compound & space group & functional & result \\
\hline
Rb4AuOI & No. 63 & r²SCAN+rVV10 & mean Bader charge (Rb) 0.78 e; mean Bader charge (Au) -0.82 e; mean Bader charge (O) -1.49 e; mean Bader charge (I) -0.82 e \\
β-PbTeO3 & - & r2SCAN & gap slope with pressure -56.8 meV/GPa; calculated gap slope with log volume 2.03 eV; calculated least direct gap slope with log volume 2.32 eV; hydrostatic bulk modulus 35.8 GPa \\
LiThAlSi2 & No. 119 & r2SCAN & electrons per atom (filled shells, Si 3p) 3.0; band centre from the Fermi level (filled shells, Si 3p) -3.32 eV \\
KNa4F5 & No. 12 & r²SCAN shifted to the HSE06 gap & onset of direct absorption at 1 per μm 8.42 eV; calculated onset above band gap 0.01 eV; onset of direct absorption at 10 per μm 8.86 eV; direct absorption at 589 nm 0.00 per μm; efficiency of an ideal solar cell 0.5 μm thick by direct absorption 0.0 % \\
MnFe4Al3 & No. 123 & r2SCAN & site moments (Mn) 3.56 μB \\
V2Ni13 & No. 2 & r2SCAN & volume 10.7 Å³/atom \\
ScCoC & No. 12 & r2SCAN & absorption of a small sphere in water (400 to 700 nm) 16 μm²/μm³; absorption of a small sphere in water (700 to 1350 nm) 4.6 μm²/μm³ \\
GdHAt2 & No. 194 & r²SCAN+rVV10 & nearest neighbours (Gd–H) 2.36 Å; nearest neighbours (Gd–At) 3.24 Å \\